Simulation summary

According to SevenNet-l3i5 (machine-learned potential), CuFe₅Se₆ in P-3m1, trigonal (under uniaxial strain of -3% in the [11-20] direction) has an energy relative to the unstrained cell of 2.538 meV/atom and a uniaxial stress, positive in tension of -1.635 GPa.
According to GGA-PBE, AgLiTa2O6 in Cmmm has a mean electron effective mass of 0.43 electron masses.
At the MACE-MPA-0 (machine-learned potential) level, Pb2RuNbO6 in I4/m shows a lowest optical phonon at the zone centre (negative if imaginary) of -51.07 cm⁻¹.
According to PET-OMAD-S (machine-learned potential), ordered Ge₀.₇₅Si₀.₂₅ in P-3m1, trigonal has a volume of 22.0 Å³ per atom.